Calculations on Hf2NiSn3 (R-3m, rhombohedral) with HSE06 yield a shear modulus (Hill average) of 44.60 GPa, a Young's modulus (Hill average) of 118.2 GPa, an elastic constant C11 of 158.5 GPa, an elastic constant C12 of 82.56 GPa, an elastic constant C13 of 70.85 GPa and an elastic constant C33 of 271.4 GPa. Calculations on YScB4 (Immm, orthorhombic) with SevenNet-0 (machine-learned potential) yield a shear modulus (Hill average) of 99.13 GPa, a Young's modulus (Hill average) of 249.7 GPa, a Poisson's ratio (Hill average) of 0.259, a longitudinal speed of sound in a polycrystal of 8.321 km/s, a transverse speed of sound in a polycrystal of 4.743 km/s and an elastic Debye temperature of 703.1 K. Calculations on Hf3NbPd8 (Immm, orthorhombic) with PET-MAD-S 1.6 (machine-learned potential) yield a shear modulus (Hill average) of 49.21 GPa, a Young's modulus (Hill average) of 134.3 GPa, a Poisson's ratio (Hill average) of 0.364, a longitudinal speed of sound in a polycrystal of 4.319 km/s, a transverse speed of sound in a polycrystal of 1.994 km/s and an elastic Debye temperature of 262.5 K. With PET-OMat-S (machine-learned potential), we obtain for Mg2CdZn3Te6 (P3m1, trigonal) a shear modulus (Hill average) of 15.62 GPa, a Young's modulus (Hill average) of 41.17 GPa, an elastic constant C11 of 61.19 GPa, an elastic constant C12 of 26.30 GPa, an elastic constant C13 of 22.99 GPa and an elastic constant C33 of 71.89 GPa. With GGA-PBEsol, we obtain for BaPb2S3 (P-3m1) a shear modulus (Hill average) of 28.85 GPa, a Young's modulus (Hill average) of 73.69 GPa, an elastic constant C11 of 90.64 GPa, an elastic constant C12 of 29.80 GPa and an elastic constant C13 of 43.87 GPa. Calculations on KBaAs (F-43m, cubic) with GGA-PBEsol yield a shear modulus (Hill average) of 11.46 GPa, a Young's modulus (Hill average) of 29.74 GPa, an elastic constant C11 of 45.63 GPa, an elastic constant C12 of 13.93 GPa and an elastic constant C44 of 9.21 GPa. Calculations on Sr4Sb2O (I4mm) with SevenNet-l3i5 (machine-learned potential) yield a shear modulus (Hill average) of 17.99 GPa, a Young's modulus (Hill average) of 46.49 GPa, an elastic constant C11 of 65.50 GPa, an elastic constant C12 of 26.81 GPa, an elastic constant C13 of 23.86 GPa and an elastic constant C33 of 56.12 GPa. Calculations on Ba2SrSc4O9 (R-3m, rhombohedral) with SevenNet-0 (machine-learned potential) yield a shear modulus (Hill average) of 61.69 GPa, a Young's modulus (Hill average) of 158.1 GPa, an elastic constant C11 of 222.2 GPa, an elastic constant C12 of 78.24 GPa, an elastic constant C13 of 58.83 GPa and an elastic constant C33 of 247.1 GPa.